Simulation summary

compound	symmetry	functional	remark	magnetic moment [μB/atom]
AgSbTe2	Fd-3m	r²SCAN+rVV10	-	0.0
V4C3	R-3m	r²SCAN	-	0.0
LiCaAsO4	I-4	r²SCAN	-	0.0
PdRb₂Se₆	P4̄, no. 81	r²SCAN+rVV10	-	0.0
Fe₂Ti₄Ge₃	Amm2, no. 38	PBE	-	0.0
CrCoBe₂O₄	R3̄m, no. 166	r²SCAN+U	-	0.0
CrBaAs	P4/nmm, no. 129	r²SCAN	-	0.0
SnTa4Te4	P4/mcc	r²SCAN+rVV10	-	0.0
ZrYO₂N	P3̄m1, no. 164	r²SCAN	-	0.0
MgAgF₃	R3̄, no. 148	HSE06	-	0.0
YClF₂	Cmcm, no. 63	r²SCAN	-	0.0
Ta3RhB4	C2/m	PBE	-	0.0
PtIrThB	P3₂12, no. 153	r²SCAN	-	0.0
Be₃K₂Se₄	C222, no. 21	PBE	-	0.0
KNiPO₄·3H₂O	P3, no. 143	r²SCAN+U+rVV10	-	0.0
MnSrSbAs	Pnma, no. 62	r²SCAN	-	0.0
Ti₂Y₂O₅S₂	I4/mmm, no. 139	PBE	-	0.0
LiAgIn2Po4	Pc	r²SCAN+rVV10	-	0.0
Mn₂LaCaSi₂	P4mm, no. 99	r²SCAN	-	0.0
HfO₂	P3̄m1, no. 164	r²SCAN+rVV10	-	0.0
ThFe₄Sm₃O₁₂	R3, no. 146	HSE06	4f moments left out	0.1
NbScGe	Pnma, no. 62	r²SCAN	the magnetic order is undecided	0.2
Sc₄Ba₅O₁₁	I4/mmm, no. 139	r²SCAN	-	0.0
Bi₄Ca₂O₇I₂	Cm, no. 8	r²SCAN+rVV10	-	0.0